{"formula": "triclinic CsHgBiBr3Cl3", "sg": "P1, triclinic", "xc": "LDA", "remark": "doubtful: it includes the strain energy of another functional's geometry", "E_f [eV/atom]": -1.20}
{"formula": "beta-HfMo2O8", "sg": "C2/c", "case": "+1% biaxial strain in the (001) plane", "xc": "r2SCAN+rVV10", "average volume per atom [Å^3/atom]": 12.9}
{"formula": "tetragonal Sc2AsSe", "sg": "P4/mmm, tetragonal", "xc": "PET-OMAD-S (machine-learned potential)", "average volume per atom [Å^3/atom]": 19.7}
{"formula": "MgAg2Al2", "sg": "C2/m", "xc": "r2SCAN+SOC", "DOS near E_F (about ±0.2 eV) [states/eV per atom]": 0.249}
{"formula": "cubic ScLaZnIn", "sg": "F-43m, cubic", "xc": "WC", "DOS near E_F (about ±0.2 eV) [states/eV per atom]": 0.936, "mean Fermi speed [10⁵ m/s]": 2.720}
{"formula": "hexagonal NaBeAs", "sg": "P-6m2, hexagonal", "case": "on the lattice of NaBeP", "xc": "HSE06", "remark": "without LO-TO splitting", "highest optical phonon frequency at Γ [1/cm]": 695}
{"formula": "rhombohedral HfSn2Se6", "sg": "R-3, rhombohedral", "case": "+1.2% uniaxial strain along [11-20]", "xc": "r2SCAN+D3(BJ)", "frequency of the lowest Γ-point optical mode (negative values denote imaginary frequencies) [1/cm]": 28.03}
{"formula": "tetragonal Au2PtIn", "sg": "I4/mmm, tetragonal", "xc": "PBEsol", "frequency of the lowest Γ-point optical mode (negative values denote imaginary frequencies) [1/cm]": 55.39, "phonon-induced electrical resistivity parallel to the basal plane at 300 K [μΩ·cm]": 11.69, "phonon-limited resistivity along the c axis at 300 K [μΩ·cm]": 12.06, "λ": 0.486, "electron mean free path at 300 K [nm]": 8.714}
{"formula": "Pb5GeTe6", "sg": "C2/m", "xc": "SCAN+rVV10", "E_f [eV/atom]": -0.30}
{"formula": "cubic RuPd3Al4", "sg": "Im-3m, cubic", "xc": "PET-OMAD-S (machine-learned potential)", "compression modulus [GPa]": 171}
{"formula": "cubic IrRh7", "sg": "Fm-3m, cubic", "xc": "GFN1-xTB (tight binding)", "compression modulus [GPa]": 197}
{"formula": "monoclinic Be2Si2PAs3", "sg": "C2, monoclinic", "xc": "PBEsol", "remark": "doubtful", "static relative permittivity": 11.6}
{"formula": "orthorhombic Cs2Li2TiTe4", "sg": "C222, orthorhombic", "xc": "MACE-MPA-0 (machine-learned potential)", "E_f [eV/atom]": -1.04}
{"formula": "orthorhombic GaAlPSb", "sg": "Pmm2, orthorhombic", "xc": "HSE06", "computed minimum direct energy gap [eV]": 1.049, "reciprocal of the direction-averaged inverse hole effective mass [mₑ]": 0.203}
{"formula": "Cs3Au2I", "sg": "Immm", "xc": "PBEsol", "remark": "without LO-TO splitting", "highest optical phonon frequency at Γ [1/cm]": 85}
{"formula": "hexagonal Rh3Ni", "sg": "P-6m2, hexagonal", "xc": "r²SCAN", "remark": "not the ground state; doubtful", "phonon-induced electrical resistivity parallel to the basal plane at 300 K [μΩ·cm]": 14.66, "phonon-limited resistivity along the c axis at 300 K [μΩ·cm]": 12.10, "λ": 0.464, "electron mean free path at 300 K [nm]": 3.876}